Simulation summary

Task: estimate the r²SCAN+rVV10 result for a full inhibitor layer of tris(dimethylamino)(methyl)silane (bound by SiMe(NMe2)3 → SiC7H20N3* + ½ H2) on clean Cu(111) (lateral cell area 1.48 nm², 2.0 molecules per square nanometre) (remark: the full layer is unfavourable at 200 °C and 100 Pa; this layer may not form).
Answer: mean d(C-Cu) of the bonds to the surface 2.09 Å, mean Bader (QTAIM) charge of a molecule's largest adsorbed fragment -0.10 e and inhibitor-induced change in the dipole moment of the cell, relative to the uninhibited surface, positive if its positive end points away from the surface 1.35 e Å